In substituting for Cu at the Σ5 (310)[001] symmetric tilt grain boundary in θ-CuAl2, one solute atom per 0.91 nm² / PBEsol (remark: not checked against measurements) / ΔE_seg for the lowest-energy segregation site, bulk CuAl2 substitutional reference (negative = attractive): -0.20 eV